DFT results

Compound	Space group	System	Functional	Result
KRuO4	I41/a	+4.5% biaxial strain in the (110) plane, other dimensions held	SevenNet-0 (machine-learned potential)	E_strained − E_unstrained 6.863 meV atom⁻¹; mean in-plane stress σ∥ (positive = tensile) 1.095 GPa
BeMn2GeO4	C222_1	-	PBE+U	net magnetic moment μ 0.00 μB/atom